DFT results

RbCdIrBr$_{4}$Cl$_{2}$ (space group C2); HSE06 hybrid DFT; formation energy from the elements -1.09 eV atom⁻¹
Mo$_{2}$RhNi (space group P4/mmm); GGA-PBEsol; (ρλ)_avg over directions 8.360 10⁻¹⁶ Ω m²; (ρλ)_ab 7.802 10⁻¹⁶ Ω m²; ρ × λ parallel to the c axis 9.757 10⁻¹⁶ Ω m²; isotropic Poisson ratio (VRH) 0.305; polycrystalline longitudinal sound velocity 6.404 km s⁻¹; transverse elastic wave velocity in the polycrystal 3.391 km s⁻¹
La$_{2}$Rh$_{3}$Au (space group R$\bar{3}$m); HSE06 hybrid DFT; formation energy from the elements -0.77 eV atom⁻¹
K2BeGeCl6 (space group R3); GGA-PBEsol; formation energy from the elements -1.50 eV atom⁻¹
Rb2Na2SeTe (space group P4mm); HSE06 hybrid DFT; calculated minimum vertical band gap 2.743 eV
ZrS$_{3}$ (space group P2$_{1}$/m), -2% uniaxial strain parallel to [100]; r2SCAN+D3(BJ); E$_{strain}$ 2.960 meV per atom; axial stress under uniaxial loading (tensile positive) -2.348 GPa
ZrTaFe$_{2}$ (space group P4/mmm), same cell size and shape as ZrTaRu$_{2}$; HSE06 hybrid DFT (remark: doubtful); minimum optical phonon frequency ω$_{min}$ at the Γ point (imaginary modes negative) -130.2 cm⁻¹
cubic VC; DFT-LDA; density of electronic states g(E) within roughly 0.4 eV on either side of the Fermi level 0.530 states/eV per atom
MgBe$_{3}$C$_{8}$ (space group Immm); rVV10; electron band mass 0.37 m₀
Ag3CeBi2 (space group P-3m1, trigonal); DFT-LDA; magnetization M 0.16 μ_B/atom
YScIn$_{2}$N$_{4}$ (space group P4mm), (001)-plane biaxial strain: +2%; HSE06 hybrid DFT; minimum optical phonon frequency ω$_{min}$ at the Γ point (imaginary modes negative) 48.18 cm⁻¹
GaAl$_{6}$P$_{7}$ (space group I$\bar{4}$m2); HSE06 hybrid DFT; calculated VBM–CBM gap 2.28 eV
CsKPbF6 (space group P3m1); DFT-LDA (remark: doubtful: the cell and its end members may not have kept one structure); excess enthalpy over a mechanical mixture of P$\bar{3}$m1 Cs$_{2}$PbF$_{6}$ and P$\bar{3}$m1 K$_{2}$PbF$_{6}$ 17.71 meV per atom
Sc2Sn (space group P63/mmc); HISS; volume 22.4 Å³/atom
SbAsP$_{6}$ (space group R3); r2SCAN meta-GGA; formation energy from the elements 0.09 eV atom⁻¹
MgSe (space group P42/mnm), +1.12% shear strain between [001] and [110]; PET-MAD-S 1.6 (machine-learned potential); lattice thermal conductivity (κ$_{xx}$ + κ$_{yy}$ + κ$_{zz}$)/3 at room temperature 9.322 W/(m K); basal-plane (⊥ c) lattice thermal conductivity at room temperature 8.268 W/(m K); c-axis phonon thermal conductivity κ$_{ph}$ at room temperature 11.43 W/(m K); mean phonon thermal conductivity κ$_{ph}$ at room temperature, excluding phonon-isotope scattering 9.758 W/(m K)
Ba2CaNbSe6 (space group C2/m); HSE06 hybrid DFT; density of electronic states g(E) within roughly 0.2 eV on either side of the Fermi level 0.268 states/eV per atom
Cs$_{4}$Mg$_{2}$SnSi (space group Amm2); GGA-PBEsol; volume 42.8 Å³/atom
PtCoSi (space group P4/nmm); r2SCAN+rVV10; formation energy from the elements -0.48 eV atom⁻¹
MnHfF6 (space group Fm-3m); GGA-PBEsol; magnetization M 0.62 μ_B/atom
CaNi$_{2}$GaSi (space group I4mm); PET-OMat-S (machine-learned potential); elastic constant C$_{44}$ 43.72 GPa; isotropic Poisson ratio (VRH) 0.342; polycrystalline longitudinal sound velocity 4.930 km s⁻¹; transverse elastic wave velocity in the polycrystal 2.415 km s⁻¹; Debye temperature Θ$_{D}$ from the average sound velocity 319.1 K
ZrCuGe (space group P63/mmc); DFT-LDA; calculated VBM–CBM gap 0.00 eV
LiIrIn2 (space group Fm-3m); GGA-PBEsol; density of electronic states g(E) within roughly 0.2 eV on either side of the Fermi level 0.364 states/eV per atom; average Fermi velocity 8.953 10⁵ m/s; G$_{H}$ 43.65 GPa; Hill-averaged Young's modulus 116.6 GPa; elastic constant C$_{11}$ 143.1 GPa; elastic constant C$_{12}$ 106.3 GPa
rock-salt HfC; GGA-PBEsol; lattice parameter a 4.605 angstrom; density 12.96 g/cm3; mean nearest-neighbour distance 2.303 angstrom; average distance between Hf and its 6 nearest neighbours 2.303 angstrom; vs expt.: a = 4.641 Å, density 12.6 g/cm³ (theoretical density)